Computed values

With PBEsol, we obtain for Cl_S (next to 2 Nb and 1 W) in a sheet of NbWS2Te2 (substituted fraction x = 1/12) (remark: doubtful: the cells may differ in a second way, such as a distortion that only some of them made, so their differences needn't come from the stated change) a work function Φ of 4.87 eV.
With PBEsol, we obtain for Co11Si5 [Pm-3m, No. 221] a computed E_gap of 0.00 eV.
Calculations on Zn_Pb (site 2 of 2) in Pb3O4 (trilead tetraoxide) [Pbam, No. 55] (substituted fraction x = 1/12) with rev-vdW-DF2 yield an energy of substitution of 0.44 eV.
With r2SCAN, we obtain for Ag_Pt (14-fold site) in Pt3NiAl4 [P4/mmm, No. 123] (substituted fraction x = 1/12) a density of electronic states g(E) within roughly 0.4 eV on either side of the Fermi level of 0.338 states/eV per atom.
Calculations on Mo substituting for Sc in delafossite ScCuO2 [R-3m] (1 in 7) with r2SCAN (remark: doubtful) yield a total spin moment m_s of the cell of 3 μ_B and a largest local spin magnetic moment μ_spin of 2.428 μ_B.
With rev-vdW-DF2, we obtain for Ga_Hf in HfSnSe4 [P-3m1, No. 164] (substituted fraction x = 1/4) a computed HOMO-LUMO energy gap ΔE_HL of 0.000 eV.
Calculations on the (11-20) surface of SrSn2As2 [R-3m] (4.2 Å film) with HISS+SOC yield an electron affinity (EA) of 3.57 eV.
With HSE06, we obtain for a Rb2AgAuH6(100) slab [I4/mmm, No. 139] (t_film = 8.7 Å) a separation of the film's two opposite outermost atomic planes of 8.430 Å and a min. internuclear distance of 1.627 Å.
With PBEsol, we obtain for neutral V_Cd in Sr2CdAs2 [Cmc2_1, No. 36] (pure-element reservoirs, 30-atom supercell) a formation energy of 2.26 eV.
With HSE06, we obtain for MgCd2Te3 [Cmc21] a mean atomic volume of 34.8 Å³/atom.
Calculations on GeSi2 [Fmmm, No. 69] with LDA yield a computed HOMO-LUMO energy gap ΔE_HL of 0.000 eV.
With PBEsol, we obtain for Cd3MnS2Se2 [C2/m, No. 12] a density of electronic states g(E) within roughly 0.4 eV on either side of the Fermi level of 0.193 states/eV per atom, a spin polarization near the Fermi level of 53.98 % and a largest local spin magnetic moment μ_spin of 4.173 μ_B.
With GAM, we obtain for a Fe2Al(001) slab [I4_1/amd, No. 141] (t_film = 11.2 Å) a net spin moment of 1.61 μ_B/atom.
Calculations on Sr5Zn6 [Cmmm, No. 65] with r2SCAN yield a length of lattice vector a of 4.503 Å, a unit-cell parameter b of 31.55 Å and a c of 4.623 Å.
With r2SCAN+rVV10, we obtain for As_Ge (site 7 of 7) in Pt5Ni3Ge7Si [Pm, No. 6] (substituted fraction x = 1/21) an energy of substitution of 0.33 eV.
With OFR2, we obtain for HfZrMoSi2 [Cmmm, No. 65] a density of electronic states g(E) within roughly 0.4 eV on either side of the Fermi level of 0.374 states/eV per atom and an E_mix (ref. Hf2MoSi2 and Zr2MoSi2, both P4/mbm) of 0.655 meV/atom.
Calculations on Zr_Hf in HfTaV2Ge2 [P4mm, No. 99] (substituted fraction x = 1/4) with HSE06 yield an energy of substitution of -0.18 eV.
Calculations on Sb_S (site 2 of 2) in 4H-zinc monosulfide [P6_3mc, No. 186] (substituted fraction x = 1/16) with r2SCAN+rVV10 (remark: doubtful: the moment doesn't fit the electron count, so bands are partly filled on this k-mesh) yield a computed maximum gap around the Fermi energy of 1.180 eV and a computed HOMO-LUMO energy gap ΔE_HL of 0.000 eV. Experiment gives undoped ZnS (4H, P63mc) a band gap of 3.85 eV.
With SevenNet-l3i5 (machine-learned potential), we obtain for neutral V_Ga (site 2 of 6) in Ga6Al2NP7 [Pm, No. 6] (pure-element reservoirs, 32-atom supercell) a formation energy of 3.06 eV.
Calculations on the (010) surface of MgCd4SeTe4 [Cm] (4.5 Å film) with HSE06 yield a computed minimum direct band gap of 2.898 eV.
Calculations on TiMoN [P4/nmm, No. 129] with r2SCAN+D3(BJ)-ATM yield a density of electronic states g(E) within roughly 0.4 eV on either side of the Fermi level of 0.526 states/eV per atom.
Calculations on ordered Y2GaSn0.5Ge1.5 [Cm, No. 8] with HSE06 yield a mean atomic volume of 22.5 Å³/atom.
With HSE06, we obtain for BeHg3Te3S [Pm, No. 6] a computed E_gap of 0.36 eV.
With LDA, we obtain for CoAl12 [Im-3] a density of electronic states g(E) within roughly 0.4 eV on either side of the Fermi level of 0.399 states/eV per atom.
With PBEsol, we obtain for a Pt3Cu2(110) slab [P4/m, No. 83] (t_film = 17.2 Å) a work function Φ of 5.01 eV.
With HSE06, we obtain for the (110) surface of Zr3TaSi2 [Fmm2] (9.0 Å film) a work function Φ of 3.56 eV.
With LDA, we obtain for ordered Cs1.5Na0.5S [P-4m2, No. 115] a mean atomic volume of 37.0 Å³/atom.
With HSE12s+SOC, we obtain for the (001) surface of Hf2Zr2N3 [C2/m] (10.8 Å film) a computed E_gap of 0.00 eV.
With HSE06, we obtain for an ordered In0.6Ga0.4As0.8Sb0.2(010) slab [Cm, No. 8] (t_film = 6.4 Å) a computed minimum direct band gap of 1.266 eV.
Calculations on a Pb3Sn2SeTe4(100) slab [I4/mmm, No. 139] (t_film = 6.7 Å) with r2SCAN yield a work function Φ of 4.28 eV.
Calculations on ZrS2I2 [P-1, No. 2] with rev-vdW-DF2 yield an enthalpy of formation of -1.23 eV atom⁻¹.
Calculations on a free-standing 2D crystal of TiMoSeTe3 [C2/m, No. 12] (1 monolayer) with rVV10 (remark: doubtful) yield a work function Φ of 5.15 eV.